Task: estimate the DFT-r2SCAN result for Heusler Co$_{2}$MnSb.
Answer: D(E$_{F}$) 0.20 per eV per atom

Q: What does r2SCAN+rVV10 give for LaSr$_{3}$Te$_{6}$Y$_{2}$ (C2/m)?
A: The D(E$_{F}$) is 0.45 per eV per atom.

Q: What does DFT-r2SCAN give for PbFCl-type EuOCl (P4/nmm)?
A: The D(E$_{F}$) is 0.24 per eV per atom.

Q: What does DFT-r2SCAN give for Zr12InAl3 (P4/mmm)?
A: The D(E$_{F}$) is 0.69 per eV per atom.